A sheet of Bi2SeTe2 was studied in vdW-DF-cx, where its EA equals 4.46 eV.

H2CaCdO2Cl2 (space group P3m1) (3 + 3 superlattice) was studied in PBE, where its cell volume per atom equals 16.3 Å³ per atom.

Within PBE, Pd (space group Fm-3m) is found to have an a-axis lattice constant of 3.942 Å, a ρ of 11.54 g/cm³, an average nearest-neighbor distance of 2.787 Å and a Pd–neighbour distance averaged over the 12 closest atoms of 2.787 Å. Experiment gives it a = 3.89 Å (cubic) and a density of 11.97 g/cm³ (cubic, 273.15 K).

Within PBE, Fe2CoRhN (space group P4/mmm) (1 + 1 superlattice) is found to have a ρ of 8.489 g/cm³, an average nearest-neighbor distance of 2.049 Å, an a-axis lattice constant of 3.836 Å, a c of 7.645 Å, a Co–neighbour distance averaged over the 2 closest atoms of 2.228 Å and a Rh–neighbour distance averaged over the 2 closest atoms of 2.352 Å.